Calculations on the basal Shockley partial with an angle of 90° between its Burgers vector and line direction in silicon carbide in P6_3mc (4H polytype, Burgers vector 1/3⟨1-100⟩, line along ⟨11-20⟩, glide plane (0001), core structure: glide set, with the single-period reconstruction, dipole array with cores 19 Å apart) with r²SCAN (remark: the same calculation in HSE06 missed its lab check) yield a highest occupied electronic state of the two cores, referenced to the bulk valence band edge (bulk Eg = 2.61 eV) of 0.50 eV and a lowest unoccupied state above the bulk valence band maximum, over both dislocation cores, for a bulk band gap of 2.61 eV of 2.07 eV.
Calculations on CH3CCH2 on Mo(110) with rev-vdW-DF2 (remark: some starts fell apart, so it may be short-lived) yield a net atoms-in-molecules (AIM) charge of the adsorbate of -0.98 e, a ΔΦ_ads at an area of 1.12 nm² per adsorbate of -0.48 eV and a maximum harmonic vibrational wavenumber of the adsorbate of 2976 cm⁻¹.
With r²SCAN, we obtain for a Zn atom (neighbours O at 1.85, 1.85 and 2.11 Å; H at 1.82 Å; nearest metal Zn at 2.92 Å; 1.82 Å from the defect) at interstitial H (charge 0; as H on metal; nearest metals Zn at 1.8 Å, Zn at 1.8 Å, Zn at 2.8 Å, Ga at 3.1 Å and Ga at 3.1 Å) in amorphous InGaZnO4 of low density (5.53 g/cm³) (remark: a learned potential made the glass; the structure isn't a minimum in HSE06; this form is never the stable one in HSE06) a s-like net spin within the atom's PAW radius of -0.006 electrons, a p-electron spin moment of the atom within its PAW sphere of 0.022 electrons and a spin-up minus spin-down d occupation in the atom's PAW sphere of 0.049 electrons.
With r2SCAN+rVV10, we obtain for a 5-atom Cu cluster on bare α-Al2O3(0001) (lowest form found, unreacted with the surface) (remark: this method missed its lab check; the flat form isn't level) an average adatom–adatom binding energy per atom of the cluster, isolated-adatom reference (positive = attractive) of 1.34 eV, an E_detach (one atom to an isolated adatom) of 1.77 eV, a per-atom energy with the bulk metal as zero of 1.39 eV, a cohesive energy per atom of the adsorbed cluster, including its bonding to the surface, vs. free atoms (positive = bound) of 2.75 eV and an energy to split into supported clusters of 3 and 2 atoms of 1.69 eV.
With HISS, we obtain for a C dangling bond back-bonded to three Si atoms near the Al2O3/4H-SiC(0001) interface (1.0 Å into the 4H-SiC from interface 2, the C face, (000-1), of 4H-SiC against Al2O3, total charge +1, reaction: C-H → bare C + H in a nearby bond) (remark: one path at one site in one model; the same calculation in HSE06 missed its lab check) an energy barrier from the initial state to the transition state of 2.81 eV.
Calculations on perovskite-phase SrHfO3 with 1 aluminum and 1 tantalum co-substituted for hafnium in every 8 formula units (energetically most favorable arrangement found, stress-free cell (P-1)) with r2SCAN+rVV10 (remark: not checked against measurements) yield a normalised weight w_O at the valence band edge of 0.96, a Ta-projected weight of the conduction band edge of 0.51, a Hf-projected weight of the conduction band edge of 0.35, an O-projected weight of the conduction band edge of 0.10 and a Sr-projected weight of the conduction band edge of 0.05.
With ωB97M-V/SMD//B3LYP-D4, we obtain for the aqueous cleavage of the Zn-O bond of Zn(OH)(H2O)2-OZn(OH)(H2O)2 (a cluster model of an oxide of In, Ga, Zn or Sn, such as IGZO or ITO) by water (helped by NH3) (1 M etchant, +3 explicit H2O, hydrolytic cleavage) (remark: this method missed its lab check; the metal has fewer neighbors than in many solids, so may react far more easily than its film; the metal may hold too few waters; ωB97M-V's barriers on metals are below measured ones; forms with a further bridge, which can be much lower, were left out) an activation free energy at 25 °C (largest rise from the reactants or any earlier minimum, on or off the pathway) of 64.0 kJ/mol and a log10 of the Eyring rate constant per bond (s⁻¹) at 25 °C and 1 M etchant of 1.6.
Calculations on the reaction HCOOH* + O* → HCOO* + OH* on W(110) with r2SCAN+rVV10//rev-vdW-DF2 (remark: the same calculation in rev-vdW-DF2 missed its lab check) yield a ΔE‡ from the separately adsorbed reactants of 0.38 eV.